(110) ferroelectric orthorhombic HfO2 surface, 10.9 Å thick layer by LDA (remark: doubtful: it includes the strain energy of another functional's geometry) -> surface energy 1.9 J/m²
cesium silver gallium chloride (Cs2AgGaCl6) (Fm-3m, no. 225), (110) face, 7.2 Å thick layer by PBEsol -> surface energy 0.2 J/m²
(010) ordered PbSe0.6Te0.4 surface (Immm, no. 71), 12.5 Å thick layer by HSE06 -> surface energy 0.1 J/m²
rhodium germanide (Rh2Ge) (Pnma, no. 62), (100) face, 10.8 Å thick layer by HISS (remark: doubtful: it includes the strain energy of another functional's geometry) -> surface energy 2.1 J/m²
(0001) intermetallic PdCu3Ga3 surface (P6_3/m, no. 176), 6.3 Å thick layer by PET-OMAD-S (machine-learned potential) -> surface energy 1.0 J/m²
lanthanum uranium arsenide (LaUAs2) (P4/mmm, no. 123), (110) face, 5.9 Å thick layer by PBEsol+SOC -> surface energy 0.9 J/m²
SrSnF6 (Fm-3m), (001) surface, 8.7 Å film by PBEsol -> surface energy 0.3 J/m²
hafnium titanium silicide (HfTiSi) (P4/nmm, no. 129), (100) face, 11.2 Å thick layer by r2SCAN+SOC -> surface energy 2.4 J/m²